{"formula": "bilayer of HfSSe (S-Hf-Se from the bottom) on GaSe midway between AbbA BcA and AbbA CaB stacking", "case": "stacking listed bottom to top, anions in uppercase, layers strained to a common in-plane lattice constant", "xc": "r2SCAN+rVV10", "remark": "not checked against measurements", "E − E(AbbA BcA) [meV per unit cell]": 18.48, "interlayer spacing d (between the facing atomic planes) [Å]": 3.298, "potential step ΔV (upper minus lower vacuum) [mV]": -80.3}